LAK on r2SCAN geometries gives an O atom (bonded to 2 In and 1 Ga; 3.24 Å from the defect) at an O vacancy (charge +2; the missing O was bonded to 2 In and 1 Ga; nearest metals In at 2.3 Å, Ga at 2.9 Å, In at 3.0 Å, Ga at 3.7 Å and Ga at 3.8 Å) in amorphous InGaZnO4 (remark: such values missed their lab check; a learned potential made the glass) a quadrupole coupling C_Q of ¹⁷O of 4.01 MHz.